DFT results

Calculations on hexagonal Sc₄AuZnC₂ (P-6m2, No. 187) with r2SCAN yield a mean imaginary part of the interband dielectric function from 800 to 2500 nm of 25.
Calculations on monoclinic Zr₂Ti₃S₂ (C2/m, No. 12) with r2SCAN yield a mean imaginary part of the interband dielectric function from 800 to 2500 nm of 43.
With r2SCAN, we obtain for Ca2YSnO (P4/mmm) a mean imaginary part of the interband dielectric function from 800 to 2500 nm of 12.
Calculations on Hf4Al2CN (P-3m1) with r2SCAN yield a mean imaginary part of the interband dielectric function from 800 to 2500 nm of 22.
Calculations on tetragonal Au₅Zn (P4/mmm, No. 123) with r2SCAN yield a mean imaginary part of the interband dielectric function from 800 to 2500 nm of 24.
With r2SCAN, we obtain for monoclinic BaAu₁₁Ga (C2/m, No. 12) a mean imaginary part of the interband dielectric function from 800 to 2500 nm of 50.
Calculations on monoclinic ScZr₂As₃ (C2/m, No. 12) with r2SCAN yield a mean imaginary part of the interband dielectric function from 800 to 2500 nm of 20.
With r2SCAN, we obtain for tetragonal Ca₂RuRh₃Si₄ (P-4m2, No. 115) a mean imaginary part of the interband dielectric function from 800 to 2500 nm of 24.
Calculations on orthorhombic ZrPt₅ (Cmmm, No. 65) with r2SCAN yield a mean imaginary part of the interband dielectric function from 800 to 2500 nm of 38.
Calculations on orthorhombic TaRhB (Cmcm, No. 63) with r2SCAN yield a mean imaginary part of the interband dielectric function from 800 to 2500 nm of 36.
Calculations on monoclinic Zr₂NiPt (P2₁/m, No. 11) with r2SCAN yield a mean imaginary part of the interband dielectric function from 800 to 2500 nm of 44.
With r2SCAN, we obtain for monoclinic PtCu₂ (C2/m, No. 12) a mean imaginary part of the interband dielectric function from 800 to 2500 nm of 31.
Calculations on tetragonal VGe₂ (I4/mmm, No. 139) with r2SCAN yield a mean imaginary part of the interband dielectric function from 800 to 2500 nm of 25.
With r2SCAN, we obtain for orthorhombic ZrNb₂Sb (Cmcm, No. 63) a mean imaginary part of the interband dielectric function from 800 to 2500 nm of 43.
With r2SCAN, we obtain for tetragonal YZr₂Co₃ (P4/mmm, No. 123) a mean imaginary part of the interband dielectric function from 800 to 2500 nm of 19.
Calculations on hexagonal Zr₂Zn₂InGa (P-6m2, No. 187) with r2SCAN yield a mean imaginary part of the interband dielectric function from 800 to 2500 nm of 26.
With r2SCAN, we obtain for tetragonal Mg₂PdAg (P4/mmm, No. 123) a mean imaginary part of the interband dielectric function from 800 to 2500 nm of 15.
With r2SCAN, we obtain for Ti3ZnC (C2/m) a mean imaginary part of the interband dielectric function from 800 to 2500 nm of 33.
With r2SCAN, we obtain for tetragonal LuZrSb (I4/mmm, No. 139) a mean imaginary part of the interband dielectric function from 800 to 2500 nm of 26.
Calculations on Sc2MgCBi (P4/mmm) with r2SCAN yield a mean imaginary part of the interband dielectric function from 800 to 2500 nm of 14.
With r2SCAN, we obtain for orthorhombic Ti₅Si₂As₂ (Cmce, No. 64) a mean imaginary part of the interband dielectric function from 800 to 2500 nm of 39.
Calculations on La4PdGe2 (I-42d) with r2SCAN yield a mean imaginary part of the interband dielectric function from 800 to 2500 nm of 24.
With r2SCAN, we obtain for La2Pt4GaP3 (P-4m2) a mean imaginary part of the interband dielectric function from 800 to 2500 nm of 22.
With r2SCAN, we obtain for tetragonal ScZr₂InN (P4/mmm, No. 123) a mean imaginary part of the interband dielectric function from 800 to 2500 nm of 20.
With r2SCAN, we obtain for rhombohedral HfTiNi₂ (R-3m, No. 166) a mean imaginary part of the interband dielectric function from 800 to 2500 nm of 42.
Calculations on monoclinic Zr₃NiGa₃ (C2/m, No. 12) with r2SCAN yield a mean imaginary part of the interband dielectric function from 800 to 2500 nm of 35.
Calculations on tetragonal ZrNiPtZn (I-4m2, No. 119) with r2SCAN yield a mean imaginary part of the interband dielectric function from 800 to 2500 nm of 36.
Calculations on tetragonal Zr₄SnGe (P4/mcc, No. 124) with r2SCAN yield a mean imaginary part of the interband dielectric function from 800 to 2500 nm of 30.
With r2SCAN, we obtain for CaCoRuB2 (I-4m2) a mean imaginary part of the interband dielectric function from 800 to 2500 nm of 8.9.
With r2SCAN, we obtain for rhombohedral Ba₂Ag₂Au₁₅ (R-3m, No. 166) a mean imaginary part of the interband dielectric function from 800 to 2500 nm of 47.
Calculations on tetragonal Zr₂PtBe₂ (P4/mbm, No. 127) with r2SCAN yield a mean imaginary part of the interband dielectric function from 800 to 2500 nm of 31.
With r2SCAN, we obtain for tetragonal La₂PtCu₃Ge₄ (P-4m2, No. 115) a mean imaginary part of the interband dielectric function from 800 to 2500 nm of 32.